collision-limit rate theory on ωB97M-V//ωB97X-D3(BJ) predicts that the protolysis ZnCl₂ + (CH₃)₂NNH₂ → Zn(CH₃N(CH₃)NH)Cl + HCl (gas phase) (remark: this method missed its lab check on rates; no saddle was found, and the real rate may be far lower) has an upper bound on log10(k_∞/cm³ molecule⁻¹ s⁻¹) at 100 °C of -24.3, an upper bound on log10(k_∞/cm³ molecule⁻¹ s⁻¹) at 200 °C of -21.1, an upper bound on log10(k_∞/cm³ molecule⁻¹ s⁻¹) at 300 °C of -19.1 and an upper bound on log10(k_∞/cm³ molecule⁻¹ s⁻¹) at 400 °C of -17.6.

collision theory for hard spheres 5 Å across gives the gas-phase ligand exchange Nb((CH3)3CN)(N(CH3)2)3 + AlH(CH3)2 → NbH((CH3)3CN)(N(CH3)2)2 + Al(N(CH3)2)(CH3)2 (remark: not checked against measurements; no saddle was found, and the real rate may be far lower; the pair may be trapped as a complex) an upper bound on log10(k_∞/cm³ molecule⁻¹ s⁻¹) at 100 °C of -9.5, an upper bound on log10(k_∞/cm³ molecule⁻¹ s⁻¹) at 200 °C of -9.5, an upper bound on log10(k_∞/cm³ molecule⁻¹ s⁻¹) at 300 °C of -9.4 and an upper bound on log10(k_∞/cm³ molecule⁻¹ s⁻¹) at 400 °C of -9.4.

collision-limit rate theory on r2SCAN-D4//ωB97X-D3(BJ) gives the gas-phase ligand-exchange reaction Hf(CH₃)₂F₂ + Al(CH₃)₃ → Hf(CH₃)₃F + Al(CH₃)₂F (remark: not checked against measurements; no saddle was found, and the real rate may be far lower) an upper bound on log10(k_∞/cm³ molecule⁻¹ s⁻¹) at 100 °C of -13.5, an upper bound on log10(k_∞/cm³ molecule⁻¹ s⁻¹) at 200 °C of -12.4, an upper bound on log10(k_∞/cm³ molecule⁻¹ s⁻¹) at 300 °C of -11.7 and an upper bound on log10(k_∞/cm³ molecule⁻¹ s⁻¹) at 400 °C of -11.1.

collision-limit rate theory on PW6B95-D3(BJ)//ωB97X-D3(BJ) predicts that the gas-phase protolysis TiH3Br + H2 → TiH4 + HBr (remark: the same calculation in ωB97M-V missed its lab check on rates; no saddle was found, and the real rate may be far lower) has an upper bound on log10(k_∞/cm³ molecule⁻¹ s⁻¹) at 100 °C of -37.5, an upper bound on log10(k_∞/cm³ molecule⁻¹ s⁻¹) at 200 °C of -31.5, an upper bound on log10(k_∞/cm³ molecule⁻¹ s⁻¹) at 300 °C of -27.5 and an upper bound on log10(k_∞/cm³ molecule⁻¹ s⁻¹) at 400 °C of -24.8.

collision-limit rate theory on ωB97M-V//ωB97X-D3(BJ) predicts that the gas-phase ligand-exchange reaction Sc(C₂H₅)₂Cl + Zn(C₂H₅)₂ → Sc(C₂H₅)₃ + Zn(C₂H₅)Cl (remark: not checked against measurements; no saddle was found, and the real rate may be far lower) has an upper bound on log10(k_∞/cm³ molecule⁻¹ s⁻¹) at 100 °C of -20.5, an upper bound on log10(k_∞/cm³ molecule⁻¹ s⁻¹) at 200 °C of -18.1, an upper bound on log10(k_∞/cm³ molecule⁻¹ s⁻¹) at 300 °C of -16.5 and an upper bound on log10(k_∞/cm³ molecule⁻¹ s⁻¹) at 400 °C of -15.3.

collision-limit rate theory on r2SCAN-D4//ωB97X-D3(BJ) gives the gas-phase ligand-exchange reaction TiHF₃ + AlH₃ → TiH₂F₂ + AlH₂F (remark: not checked against measurements; no saddle was found, and the real rate may be far lower; one step's saddle wasn't found in DFT) an upper bound on log10(k_∞/cm³ molecule⁻¹ s⁻¹) at 100 °C of -14.1, an upper bound on log10(k_∞/cm³ molecule⁻¹ s⁻¹) at 200 °C of -12.8, an upper bound on log10(k_∞/cm³ molecule⁻¹ s⁻¹) at 300 °C of -12.0 and an upper bound on log10(k_∞/cm³ molecule⁻¹ s⁻¹) at 400 °C of -11.5.

collision-limit rate theory on PW6B95-D3(BJ)//ωB97X-D3(BJ) gives the gas-phase ligand exchange ScBr3 + BCl3 → ScBr2Cl + BBrCl2 (remark: not checked against measurements; no saddle was found, and the real rate may be far lower) an upper bound on log10(k_∞/cm³ molecule⁻¹ s⁻¹) at 100 °C of -10.4, an upper bound on log10(k_∞/cm³ molecule⁻¹ s⁻¹) at 200 °C of -10.1, an upper bound on log10(k_∞/cm³ molecule⁻¹ s⁻¹) at 300 °C of -9.9 and an upper bound on log10(k_∞/cm³ molecule⁻¹ s⁻¹) at 400 °C of -9.7.